HSE gives V_Si near the interface of Al2O3 on the 4H polytype of SiC, (0001) face (5.9 Å from interface 1 toward the 4H-SiC bulk, Si face (0001) of 4H-SiC in contact with Al2O3, C-coordinated site, CN = 4) (remark: one site in one model; this method missed its lab check) an isotropic C-13 hyperfine coupling of the atom with the most spin (charge state -1) of 42.8 MHz.